RPBE//r²SCAN+rVV10 gives the reaction Ru(PhEt)(Et-chd) → Ru(PhEt)* + Et-chd (with further changes of bonds; Ru(PhEt)(Et-chd) = (1-ethyl-1,4-cyclohexadiene)(ethylbenzene)ruthenium) on H/O/TiN(111) with a full O layer on the next-layer N sites and an H:O ratio of 1:3, H sitting on O (0.93 nm² cell) (remark: r2SCAN+rVV10 missed its lab check on barriers; crowded by its periodic images; from a constrained structure, not a true saddle) an activation barrier from the adsorbed state of 0.93 eV.